## Hg0.5Zn0.25Cd0.25Te/magnesium telluride heterostructure, strained to MgTe (110)
HSE06 + spin-orbit coupling results
electron barrier from the first layer into the second: 1.53 eV
hole barrier from the first layer into the second: 0.971 eV
calculated first layer's gap: 0.508 eV
calculated second layer's gap: 3.01 eV

## β-Ta2N(10-10)/cubic bismuth orthosilicate (100) junction
r2SCAN+rVV10 results
remark: this method failed a lab check: work of separation
work of separation: 2.97 J/m²

## oP10-CrB4(101) contact to orthorhombic barium carbonate (101)
r2SCAN+rVV10 with HSE06 band edges results
remark: this method failed a lab check: a barrier's change between two metals on one substrate
electron barrier: 2.86 eV
hole barrier: 3.40 eV

## cubic chromium nitride (100)/tetragonal silver gallium sulfide (101) junction
r2SCAN+rVV10 results
work of separation: 1.12 J/m²
shortest distance across: 1.99 Å
interface dipole: -1.37 eV